Calculated properties

| compound | case | functional | remark | result |
|---|---|---|---|---|
| monoclinic HfO2 | Ru(Hf), net spin 3 μB at charge +1 and 2 μB at charge 0 | DD-r²SCAN | the host also self-traps holes; such barriers missed their lab check, and real ones can be far lower | classical hole-capture energy barrier from the crossing of the configuration-coordinate curves, initial charge 0 0.70 eV; Marcus barrier height for hole trapping at the defect with charge 0 0.56 eV |
| pseudomorphic Ni film on the bare Ta-terminated θ-TaN(0001) surface | - | RPBE | the same calculation in r2SCAN+rVV10 missed its lab check on wetting | ΔE_f (ML 1) per atom vs. unstrained bulk metal, negative for wetting -0.57 eV; energy cost per atom of growing monolayer 2 from strain-free bulk metal 0.55 eV; energy cost per atom of growing monolayer 3 from strain-free bulk metal 0.38 eV; surface energy change Δγ at 1 ML, with the film metal referenced to its bulk -1.22 J m-2; energy released per atom on forming the first monolayer from free gas-phase atoms (positive if exothermic) 4.70 eV |
| aqueous Si–N cleavage of the Si(OH)2F-NHSiH3 cluster model of SiN_x with water as the reactant and H3PO4 as the promoter | 3 further explicit waters, etchant at 1 mol/L, associative path | ωB97M-V/SMD//B3LYP-D4 | this method missed its lab check; in ωB97M-V/SMD it lies below a neighboring minimum, so is no barrier from that side | Gibbs free energy change at 25 °C from the isolated reactants to the third transition state (transfer of hydrogen) 34.8 kJ mol⁻¹ |
| α-Al2O3 | V(Al), charge -2, spin 1/2, about C1 symmetry, nucleus: Al with 6 O at 1.91 to 1.93 Å, part of the defect, 3.76 Å from the atom with the most spin | HSE06 | the isotropic part lacks core polarization | ²⁷Al isotropic hyperfine coupling constant -0.34 MHz; b(²⁷Al) = (A_∥ − A_iso)/2 0.35 MHz |
| amorphous oxide of In and Zn in the atomic ratio 1:3 | O atom (bonded to 1 In and 3 Zn; 3.89 Å from the defect) at an O vacancy holding one H (charge -1; as H on metal; the missing O was bonded to 1 In and 3 Zn; nearest metals Zn at 1.5 Å, Zn at 1.8 Å, In at 2.0 Å, Zn at 2.5 Å and Zn at 3.1 Å) | r2SCAN | such values missed their lab check; a learned potential made the glass; it may ionize in a larger cell; metals trap two of the electrons, and in HSE06 such forms are almost never as stable as charge +1 | ¹⁷O quadrupole coupling C_Q (eQV_zz/h) 2.64 MHz; η_Q 0.50 |
| amorphous InGaZnO4 surface with OH at an areal density of 6.9 nm⁻² | O atom (in HMoO3; bonded to Mo, and to Ga of the surface) of the adsorbed product of the step O-MoO2Cl* + H2O → O-MoO2(OH)* + HCl (earlier: MoO2Cl2 binds at O-H and loses Cl as HCl), coverage 0.86 per nm² | PBEsol ΔSCF on r²SCAN+rVV10 geometries | its lab check passed, but had no case like this; one small patch, and a learned potential made the glass; the surface is metastable, as it has a lower form; the product may have lower forms | O 1s XPS binding energy referred to the vacuum level of the surface before adsorption and calibrated to a single measured peak 536.08 eV; O 1s core-level shift with respect to the substrate line 1.43 eV |
| α-quartz SiO2 | Ir(i), net spin 1 μB at charge +2 and 2 μB at charge +1, in a metastable form at charge +1 | r2SCAN | a lower electronic state was found; such values missed their lab check | emission bandwidth at 0 K for electron capture by a center of charge +2 0.61 eV |
| In-doped wurtzite GaN with In on 4.17% of cation sites | stress-free, one quasi-random Ga46In2N48 cell | r2SCAN | not checked against measurements | electromechanical coupling coefficient k_t² 1.5 % |
| clean W(110) | reaction MoF6 → MoF5* + F* at a full inhibitor layer of trimethoxy(propyl)silane (bound by Si(nPr)(OMe)3 → SiC5H13O2* + CH2O* + ½ H2; 2.0 per nm²), less one molecule per cell,, 1.48 nm² cell | optB88-vdW//r²SCAN+rVV10 | not checked against measurements; other bonds change too; the reference layer relaxed to a lower form | reaction energy to the adsorbed products, relative to the separated reactants -4.46 eV |
| GaN | Co(i), charge +2, spin 3/2, about C3v symmetry, nucleus: Ga with 4 N at 1.84 to 2.09 Å and 1 Co at 2.33 Å, 2.33 Å from the atom with the most spin, mean of 3 alike | PBEsol on HSE06 geometries | - | e²qQ/h for ⁶⁹Ga -51.0 MHz; Voronoi spin population of the atom -0.002 electrons |
| HF-adsorbed Ge(100) (θ = 0.8 HF/nm², clean starting surface: p(2×2), buckled dimers) | reaction HF(g) → HF(surface, split or whole), 1.28 nm² cell | RPBE//r²SCAN+rVV10 | r2SCAN+rVV10 missed its lab check on metals | average reaction energy from zero to this coverage -1.06 eV |
| Si(100)-(2×1):H,OH (one of each per dimer, OH at the same end of every dimer in a row) | band of the Si-O stretch of OH bonded to Hf and Si (one mode per cell) at the reacting site after the step O-H* + HfCl4 → O-HfCl3* + HCl, 1.2 nm² cell | r²SCAN+rVV10 | the product may have lower forms | average bond length for the stretching mode 1.721 Å; longitudinal interatomic force constant (Cartesian IFC) of the bond 16.2 eV/Å² |
| isolated neutral Cl–Ar atom pair | lowest electronic state found, head-on collision, by centre-of-mass energy | scalar-relativistic CCSD(T) | not checked against measurements | minimum approach distance at an energy of 1 eV 2.227 Å; minimum approach distance at an energy of 3 eV 1.934 Å; minimum approach distance at an energy of 10 eV 1.589 Å; minimum approach distance at an energy of 30 eV 1.256 Å; minimum approach distance at an energy of 100 eV 0.967 Å; minimum approach distance at an energy of 300 eV 0.701 Å |
| clean Mo(110) | Si atom (bonded to 4 F) of intact adsorbed SiF4, coverage 0.89 per nm² | r²SCAN on r²SCAN+rVV10 geometries | at best metastable, as a reacted form is lower | ground-state partial charge on Si from Bader analysis 2.31 e; Bader charge on Si in the core-hole state, including the charge of the hole 2.21 e; increase in the adsorbate's Bader electron population with the core hole (an overestimate of the charge transfer) 0.84 |
| organosilicate glass (SiCOH) with CH3/Si = 1/3 (Si30C10O55H30 model) | one HF molecule, at one cell's bottleneck, in a ring of 10 Si and 10 O atoms, centred 2.62 Å from the nearest atom of the undisturbed glass, closest contact H to H 2.14 Å | r²SCAN on r²SCAN+rVV10 geometries | not checked against measurements; the glass is a bond-switching model | E_a for permeation (highest transition state on the easiest route through the glass vs. the free gas) -0.12 eV; migration barrier from the lowest-energy site to the highest saddle point on the most favorable path through the glass 0.32 eV |
| the reaction RuO2* → RuO* + O* on Ru(10-11) | - | optB88-vdW//rev-vdW-DF2 | this method puts whole depositions too far uphill | reaction energy for separately adsorbed reactants and products -0.10 eV |